First-principles data

the wet-etch step in which HF in water breaks the In-P bond of the InP cluster model In(OH)$_2$(H$_2$O)-PH$_2$ (6 additional explicit water molecules, 1 M etchant, pathway in which the metal first binds the incoming group) was studied in B3LYP-D4/C-PCM (remark: this method missed its lab check; the metal has fewer neighbors than in many solids, so may react far more easily than its film; the metal may hold too few waters; ωB97M-V's barriers on metals are below measured ones), where its Gibbs energy rise at 25 °C (between the two points that set ωB97M-V's barrier) equals 84.6 kJ/mol.
Within r2SCAN with HSE06 band edges + a polaron self-interaction correction, Ca incorporated on the Al sublattice in luzonite Ga$_{0.75}$Al$_{0.25}$As (chemically ordered alloy, growth conditions giving the lowest formation energy, Δμ(Ca) = -2.56 eV, Δμ(Al) = -1.21 eV with respect to elemental Ca and Al) (remark: not converged with the cell's size; not checked against measurements) is found to have a formation energy with Fermi level at valence band top (charge 0) of 2.52 eV.